DFT results

vdW-DF2 predicts that benzaldehyde adsorbed on bare RuO2(110) (not dissociated, surface concentration 0.85E14 cm-2) has a shortest O(adsorbate)-Ru(surface) bond length of 2.22 Å.